- gas-phase ion-pair formation e⁻ + Fe(dmbd)(CO)2 → Fe(CO)2⁻ + dmbd⁺ + e⁻, dmbd: 2,3-dimethylbutadiene: B2GP-PLYP-D3(BJ)//ωB97X-D3(BJ) (remark: not checked against measurements; a ground state's spin is unsure; spin-contaminated) thermochemical threshold at 0 K 9.83 eV
- the gas-phase dissociative ionization e⁻ + RuBr(CO)3 → Ru(CO)3⁺ + Br + 2 e⁻: ωB97M-V//ωB97X-D3(BJ) (remark: not checked against measurements) thermochemical threshold at 0 K 10.27 eV
- gas-phase ion-pair formation e⁻ + Ir(hfac)(C2H4) → Ir(C2H4)⁺ + hfac⁻ + e⁻, hfac: hexafluoroacetylacetonato: B2GP-PLYP-D3(BJ)//ωB97X-D3(BJ) (remark: not checked against measurements) thermochemical threshold at 0 K 7.60 eV
- electron ionization of gaseous SnCl₂(NH₃) with neutral loss of SnCl₂ to leave NH₃⁺ and 2 free electrons: ωB97M-V//ωB97X-D3(BJ) (remark: not checked against measurements) thermochemical threshold at 0 K 11.03 eV
- the gas-phase dissociative ionization e⁻ + GaCl(NH2) → Ga(NH2)⁺ + Cl + 2 e⁻: CCSD(T)//ωB97X-D3(BJ) (remark: not checked against measurements) thermochemical threshold at 0 K 10.97 eV
- gas-phase dissociative electron attachment e⁻ + Zr(NHMe)(OMe)3 → Zr(OMe)3 + NHMe⁻: PBE0-D3(BJ)//ωB97X-D3(BJ) (remark: not checked against measurements) thermochemical threshold at 0 K 3.46 eV
- the gas-phase dissociative electron attachment e⁻ + ZnCl2(OH2) → ZnCl(OH2) + Cl⁻: CCSD(T)//ωB97X-D3(BJ) (remark: not checked against measurements) thermochemical threshold at 0 K 1.12 eV
- CF₃⁻ formation from gaseous Mg(CF₃)Cl by electron-induced ion-pair dissociation, leaving MgCl⁺: CCSD(T)//ωB97X-D3(BJ) (remark: not checked against measurements) thermochemical threshold at 0 K 8.77 eV